Calculated properties

r²SCAN gives SrCa2BiN in Pmma a volume of 25.1 A^3/atom.
r2SCAN+U predicts that iron chromium oxide (Fe3Cr3O8) in R-3m, no. 166 has a formation enthalpy of -2.01 eV/atom.
r²SCAN predicts that KAl(CO3)2 in R-3m, no. 166 (spin-paired calculation) has a formation enthalpy of -2.06 eV/atom.
HSE gives iridium copper hydride (IrCu3H6) in R-3m, no. 166 a theoretical smallest valence-to-conduction band separation at the same k-point of 3.19 eV.
r2SCAN+D4 gives PI3Cl2 in Pmmn, no. 59 a calculated density of 3.50 g/cm3 and a signed distance to the hull of all other phases (positive above) of 10 meV atom⁻¹.
r2SCAN+rVV10 gives Sr2MgO2Cl2 in I4/mmm, no. 139 a calculated density of 4.06 g/cm3, a signed distance to the hull of all other phases (positive above) of 23 meV atom⁻¹ and an E_coh of 5.00 eV/atom.
r²SCAN predicts that Y5Mg intermetallic in R32, no. 155 has a largest atom-resolved magnetic moment of 0.51 μ_B, a μ0M of 0.22 T, an absolute DOS spin polarization at EF of 6 % and an E(lowest non-FM order) − E(FM) of 35 meV per magnetic atom.
r²SCAN gives Ca2Co2Si in Immm a compression modulus of 68 GPa.